Relaxed structures from a DFT study of an O vacancy near the interface of amorphous SiO2 on β-Ga2O3(-201)

They can include metastable forms and reference structures, such as a clean host or a free molecule. Learned potentials proposed many of the starting structures, and made any amorphous part.

A reaction's end (Ga60H2O155Si33, charge +2), relaxed in HSE06:
250
Lattice="10.5862 0 0 0.3246 10.5813 0 0 0 27.0751" pbc="T T T"
Ga 4.094 6.827 0.3
Ga 7.988 0.6 0.354
Ga 10.25 2.911 0.641
Ga 1.744 4.775 0.678
O 9.76 1.135 0.844
O 3.493 5.174 0.866
O 5.807 7.178 0.917
O 8.042 9.409 0.9
O 1.409 3.047 1.124
O 8.969 6.563 1.076
O 2.051 0.336 1.213
Ga 6.372 8.842 1.286
O 10.763 8.893 1.272
O 6.942 1.644 1.411
O 3.033 8 1.386
O 4.106 2.393 1.481
O 6.285 4.494 1.479
O 5.135 10.112 1.525
O 9.07 3.874 1.602
O 0.831 5.977 1.708
Ga 4.546 4.1 2.209
Ga 0.138 0.095 2.262
Ga 5.31 1.222 2.31
Ga 7.431 3.243 2.285
Ga 6.57 6.121 2.344
Ga 9.028 8.463 2.26
Ga 2.462 2.107 2.394
Ga 1.475 7.558 2.415
Ga 3.51 9.618 2.388
Ga 9.688 5.474 2.541
O 7.186 8.019 2.974
O 0.772 1.536 3.308
O 1.702 9.321 3.328
O 9.515 10.064 3.254
O 3.464 0.749 3.443
O 5.776 2.884 3.45
O 2.973 3.683 3.41
O 5.072 5.691 3.411
O 10.038 7.3 3.419
O 7.951 5.35 3.467
O 6.339 0.134 3.651
O 8.509 2.305 3.674
O 4.504 8.566 3.691
O 10.699 4.406 3.773
O 2.298 6.56 3.81
Ga 8.022 0.619 4.131
Ga 10.216 2.696 4.18
Ga 1.838 4.833 4.215
Ga 4.027 6.893 4.249
Ga 6.171 9.067 4.217
Ga 5.593 3.082 5.242
Ga 1.559 9.416 5.204
Ga 3.398 0.943 5.269
Ga 7.783 5.21 5.289
Ga 9.959 7.312 5.266
O 5.068 1.421 5.875
O 7.264 3.558 5.901
O 9.452 5.67 5.928
O 1.03 7.787 5.885
O 3.213 9.858 5.873
O 0.072 0.033 6.007
O 7.895 0.704 6.029
O 8.754 8.489 6.009
O 2.247 2.138 6.065
O 10.084 2.816 6.072
O 4.454 4.245 6.11
O 1.7 4.929 6.102
O 6.597 6.39 6.063
O 3.86 7.04 6.114
O 6.022 9.158 6.062
Ga 6.099 0.349 7.043
Ga 7.214 7.911 7.049
Ga 9.418 10.043 6.981
Ga 0.693 1.558 7.053
Ga 8.314 2.448 7.06
Ga 2.884 3.666 7.071
Ga 10.511 4.547 7.086
Ga 5.047 5.796 7.084
Ga 2.1 6.677 7.081
Ga 4.238 8.808 7.103
O 7.625 9.664 8.021
O 9.496 1.225 8.09
O 6.765 1.836 8.143
O 1.111 3.318 8.122
O 0.558 6.078 8.129
O 5.459 7.571 8.11
O 2.699 8.211 8.138
O 4.894 10.346 8.144
O 8.938 3.971 8.17
O 3.306 5.445 8.153
O 1.687 0.501 8.326
O 10.398 8.976 8.264
O 3.881 2.612 8.351
O 6.058 4.755 8.373
O 8.22 6.856 8.362
Ga 5.581 3.046 8.834
Ga 9.955 7.28 8.761
Ga 1.505 9.404 8.842
Ga 3.37 0.937 8.919
Ga 7.755 5.16 8.88
Ga 7.516 9.794 9.813
Ga 9.342 1.393 9.94
Ga 5.282 7.738 9.932
Ga 1.016 3.417 9.967
Ga 3.191 5.56 9.99
O 9.174 10.275 10.422
O 6.983 8.141 10.509
O 0.428 1.799 10.577
O 2.669 3.907 10.598
O 4.867 6.072 10.626
O 9.857 7.321 10.643
O 5.541 3.176 10.709
O 1.334 9.44 10.698
O 3.177 1.124 10.761
O 10.428 4.589 10.835
O 7.562 5.287 10.831
O 2.09 6.786 10.83
O 4.226 8.943 10.767
O 8.203 2.49 10.959
O 6.213 0.175 11.059
Ga 8.143 7.071 11.498
Ga 10.25 9.22 11.615
Ga 5.788 4.79 11.654
Ga 0.524 6.176 11.679
Ga 8.9 4.018 11.807
Ga 2.698 8.393 11.751
Ga 1.463 0.736 11.875
Ga 6.517 1.97 11.909
Ga 3.573 2.803 11.939
Ga 4.574 10.505 11.997
O 8.637 8.679 12.493
O 10.395 0.187 12.666
O 4.821 1.61 12.701
Ga 7.309 9.875 12.652
O 2.892 10.021 12.716
O 4.263 4.449 12.761
O 9.125 5.759 12.779
O 0.595 7.865 12.82
O 1.975 2.322 12.894
O 1.457 5.164 13.007
O 6.846 3.717 13.07
O 3.684 7.293 13.081
O 7.532 0.929 13.226
O 9.716 3.027 13.276
O 6.902 6.822 13.294
O 5.679 9.448 13.279
Ga 9.267 1.273 13.535
Ga 3.135 5.643 13.562
Ga 0.863 3.538 13.69
Ga 5.3 7.777 13.824
Si 8.274 6.294 14.092
Si 10.808 7.902 14.419
Si 6.819 3.828 14.737
O 9.281 7.384 14.756
O 0.583 9.377 14.95
O 7.817 5.079 15.039
O 1.214 6.861 15.116
O 7.441 2.509 15.435
O 0.685 4.133 15.405
O 5.365 4.085 15.409
O 9.263 0.661 15.486
O 4.989 7.249 15.496
O 3.025 5.312 15.59
Si 1.336 5.484 15.94
Si 0.438 10.505 16.085
O 1.162 1.149 16.235
Si 8.018 1.364 16.398
O 3.12 2.954 16.365
Si 4.079 4.241 16.373
H 8.165 6.447 16.757
Si 4.889 8.084 16.844
O 3.915 9.395 16.811
O 6.881 0.378 16.936
H 7.811 7.083 16.874
O 6.41 8.559 17.169
Si 2.098 2.064 17.251
O 0.808 5.808 17.399
O 0.351 9.686 17.443
O 8.879 1.869 17.637
O 4.45 4.698 17.874
O 3.115 1.145 18.065
O 4.269 7.231 18.075
Si 6.748 9.852 18.067
Si 3.796 10.186 18.24
O 1.258 2.921 18.326
O 8.02 4.202 18.25
Si 10.772 6.255 18.835
O 5.329 10.17 18.823
Si 8.423 2.78 18.891
Si 4.852 5.956 18.871
O 6.45 6.173 18.927
Si 0.938 9.269 18.913
O 9.163 6.408 18.953
O 2.512 9.598 19.049
O 7.969 9.559 19.075
Si 7.865 5.484 19.235
O 0.802 7.691 19.172
O 7.101 2.149 19.577
Si 0.638 3.447 19.748
O 9.71 2.884 19.845
O 0.655 5.065 19.802
O 10.514 10.093 19.871
Si 8.978 9.787 20.336
O 4.25 5.866 20.357
O 7.834 4.923 20.736
Si 6.914 1.528 21.082
O 1.414 2.985 21.053
O 8.078 0.43 21.186
O 5.453 0.866 21.247
O 9.094 8.519 21.325
O 3.29 10.263 21.724
Si 4.338 5.569 21.975
O 7.255 2.694 22.129
Si 7.228 4.307 22.11
Si 4.119 0.788 22.167
O 3.53 2.271 22.22
O 5.669 4.692 22.218
Si 2.315 3.302 22.357
O 2.977 4.773 22.353
O 0.875 8.755 22.547
Si 9.82 8.6 22.784
Si 2.146 9.757 22.825
O 4.471 6.866 22.935
O 1.165 0.56 23.297
O 8.208 4.852 23.256
O 9.26 9.936 23.519
O 9.318 7.275 23.564
O 4.58 0.456 23.674
O 1.421 3.074 23.709
O 3.05 9.182 24.027
Si 8.237 6.197 24.152
O 6.711 6.655 24.224
Si 0.875 1.7 24.377
Si 5.192 7.16 24.393
O 9.881 1.58 24.703
O 5.485 8.731 24.721
Si 4.387 9.881 24.653
Si 8.967 0.221 24.879
O 7.649 0.703 25.644
O 8.662 5.824 25.648
O 4.27 6.616 25.585
O 1.606 1.419 25.812
O 9.915 9.719 25.935
O 4.051 10.505 26.11
O 10.798 7.234 26.314
O 1.795 9.364 26.333
Si 2.227 0.174 26.652
O 10.682 4.647 26.72
Si 0.359 8.783 26.694
Si 9.763 6.054 26.777
